| compound | symmetry | case | theory | remark | result |
|---|---|---|---|---|---|
| BiNb₂S₄Sb | P-3m1, trigonal | phosphorus on the sulfur site (site 2 of 2), 1 out of 16 | DFT (PBEsol) | doubtful | density of electronic states g(E) within roughly 0.4 eV on either side of the Fermi level 0.301 states/eV per atom |
| ordered Ta₀.₅Nb₀.₅As₂ | Cm, monoclinic | - | MACE-MPA-0 (machine-learned potential) | - | E_f -0.51 eV/atom |
| wurtzite MgTe | P63mc | Bi substituting for Te, under -0.5% of biaxial strain in the (0001) plane, 1 in 18 | SCAN | - | total spin magnetic moment of the cell 1 Bohr magnetons; largest local spin magnetic moment μ_spin 0.385 Bohr magnetons |
| HfPtSi | F-43m, cubic | neutral silicon vacancy, vs. pure elements, 24 atoms/cell | WC | doubtful: it includes the strain energy of another functional's geometry | defect formation enthalpy ΔHf 4.03 eV |
| Zr4CN3 | C2/m | - | DFT-LDA | doubtful: the average over energy may be far from the value at the Fermi level itself, and can even change the other way | density of electronic states g(E) within roughly 0.4 eV on either side of the Fermi level 0.274 states/eV per atom |
| hcp Ru | P63/mmc | (10-10) surface, 11.6 Å film | PET-OMAD-S (machine-learned potential) | - | γ_surf 3.19 J m⁻² |
| Ag₂Na | Fd-3m, cubic | neutral hydrogen in an interstitial position, supercell size: 24 atoms, chemical potential limit: Na-rich | LAK | doubtful: it includes the strain energy of another functional's geometry | defect formation enthalpy ΔHf 0.60 eV |
| Cu₂InO₄Sc(11-20) surface | P-3m1, trigonal | 4.9 Å thick | r2SCAN meta-GGA | - | average nearest-neighbour interatomic distance 1.875 Å; distance between the top and bottom atomic planes of the slab 3.256 Å; shortest interatomic distance d_min 1.804 Å |
| S₄SnTi | Imma, orthorhombic | - | PET-OMat-S+D3(BJ) (machine-learned potential) | - | lowest q = 0 optical phonon frequency ν_opt (minus sign if imaginary) -119.0 cm-1 |
| LiGaS2 | I-42d | Cl substituting for S, 1 in 16 | DFT (PBE) | - | ΔE_sub 1.03 eV |
| ZnSnSb2 | I-42d | (110) surface, 6.6 Å film | SCAN | - | work function 4.80 eV |
| Al5InAs5P | Cm | - | PBEsol+D3 | doubtful | average electron effective mass 0.32 m₀ |